1. orthorhombic NiZr$_{3}$O (Cmcm, No. 63): r2SCAN Re ε$_{r}$ at 633 nm wavelength -1.8, imaginary permittivity ε″ at 633 nm 23
2. tetragonal Ni$_{9}$CoGe$_{2}$ (P4/mmm, No. 123): r2SCAN Re ε$_{r}$ at 633 nm wavelength -14, imaginary permittivity ε″ at 633 nm 26
3. monoclinic TlCs$_{2}$TeSe (P2$_{1}$/m, No. 11): r2SCAN+rVV10 Re ε$_{r}$ at 633 nm wavelength 5.0, imaginary permittivity ε″ at 633 nm 1.5
4. orthorhombic AuNi$_{2}$Y$_{2}$ (Cmmm, No. 65): r2SCAN Re ε$_{r}$ at 633 nm wavelength -4.8, imaginary permittivity ε″ at 633 nm 18
5. hexagonal BiPd$_{2}$La (P6$_{3}$/mmc, No. 194): r2SCAN Re ε$_{r}$ at 633 nm wavelength 2.4, imaginary permittivity ε″ at 633 nm 5.9
6. Sr2CaPd4In3 (P-4m2): r2SCAN Re ε$_{r}$ at 633 nm wavelength -8.5, imaginary permittivity ε″ at 633 nm 9.9
7. Sr2IrCu3Ga4 (P-4m2): r2SCAN Re ε$_{r}$ at 633 nm wavelength -13, imaginary permittivity ε″ at 633 nm 13
8. hexagonal Ga$_{3}$PdSr$_{3}$Ge$_{2}$ (P$\bar{6}$2m, No. 189): r2SCAN Re ε$_{r}$ at 633 nm wavelength -1.3, imaginary permittivity ε″ at 633 nm 25
9. monoclinic Sc$_{6}$PSe$_{5}$ (C2/m, No. 12): r2SCAN Re ε$_{r}$ at 633 nm wavelength -1.9, imaginary permittivity ε″ at 633 nm 4.5
10. HfNbPt4 (C2/m): r2SCAN Re ε$_{r}$ at 633 nm wavelength 16, imaginary permittivity ε″ at 633 nm 15
11. stannite HgCu$_{2}$GeTe$_{4}$: r2SCAN+rVV10 Re ε$_{r}$ at 633 nm wavelength 9.5, imaginary permittivity ε″ at 633 nm 8.5
12. Zr2Ni2Pd (P4/mbm): r2SCAN Re ε$_{r}$ at 633 nm wavelength 1.8, imaginary permittivity ε″ at 633 nm 20